{"compound": "Ti3Hf2C2N3", "space_group": "I4/mmm", "method": "LDA", "mean density of states in a window of roughly ±0.2 eV centred on EF [states/eV per atom]": 0.349}
{"compound": "CdSnP2", "space_group": "R3m", "system": "-0.75% uniaxial strain along [0001]", "method": "PBE", "mean density of states in a window of roughly ±0.2 eV centred on EF [states/eV per atom]": 0.146, "ΔE vs. the undeformed cell [meV per atom]": 0.366, "uniaxial stress (tension positive) [GPa]": -0.613}
{"compound": "zinc-blende AlP", "system": "-4.5% uniaxial strain along [110]", "method": "PBEsol", "minimum optical phonon frequency ω_min at the Γ point (imaginary modes negative) [1/cm]": 441.2, "average high-frequency dielectric constant": 8.348, "long-wavelength index of refraction (isotropic average)": 2.889, "measured": "unstrained AlP (F-43m): electronic permittivity 7.5 (300 K); unstrained AlP (zincblende, F-43m): refractive index 3.027 (300 K)"}
{"compound": "ordered Cd0.5Hg0.5Te", "space_group": "P3m1", "method": "Stillinger-Weber (force field)", "volume [A^3/atom]": 33.8}
{"compound": "h-BN", "system": "+0.5% biaxial strain in the (0001) plane", "method": "rev-vdW-DF2", "relative change in the (0001) interplanar spacing [%]": 0.087}
{"compound": "Ni3Cu3Si2", "space_group": "R-3m", "method": "PET-OMat-S (machine-learned potential)", "formation energy per atom [eV/atom]": -0.21}
{"compound": "Ir2MnF12", "space_group": "I-42d", "method": "r2SCAN", "largest atomic spin magnetic moment [Bohr magnetons]": 4.570}
{"compound": "ZrMoS4", "space_group": "P-6m2", "method": "PBE+D3(BJ)", "formation energy per atom [eV/atom]": -1.15}